Q: What does r2SCAN meta-GGA give for Si on Hf's site next to Y on Hf's site in monoclinic HfO2 in P21/c (charge -1, C1 symmetry, local vibrational mode: the highest of 3, mainly a stretch of O-Si) (remark: the structure may be metastable in r2SCAN)?
A: The mode kinetic energy fraction on O at 1.63 Å from the defect's Si is 0.50, the mode kinetic energy fraction on the defect Si is 0.36, the mode kinetic energy fraction on O at 1.66 Å from the defect's Si is 0.04 and the mode kinetic energy fraction on O at 1.64 Å from the defect's Si is 0.04.

Q: What does r2SCAN meta-GGA give for the chlorine–hydrogen complex (Cl_{C}–H_{i}) in 4H-SiC (4H polytype, charge -1, C1 but nearly Cs symmetry, local vibrational mode: the 2nd highest of 3)?
A: The mode kinetic energy fraction on the defect H is 0.94 and the vibration angle of the defect's H atom with respect to the c-axis is 90 deg.